[HSE06] chalcopyrite CdGeP₂, Mg_{Ge}, sublattice concentration 1/8 (remark: doubtful: the run may have ended in a false, metastable or unconverged electronic or spin state): calculated width of the largest electronic gap close to E_F = 1.545 eV [measured: CdGeP2 (chalcopyrite, I-42d): band gap 1.72 eV (300 K, direct, undoped)]